Simulation summary

According to r2SCAN, ZrNa₃Cl₆F (P6₃mc, hexagonal) has a computed band gap of 3.28 eV.

At the r2SCAN level, Be₃HfB₂ (P6/mmm, hexagonal) shows a volume of 9.0 Å³ per atom.

According to r2SCAN+rVV10, TiRu₂Si (Fm3̄m, cubic) has a volume of 13.2 Å³ per atom.

According to PBE, Nb5SiB3 (I4/mcm) has a volume of 13.5 Å³ per atom.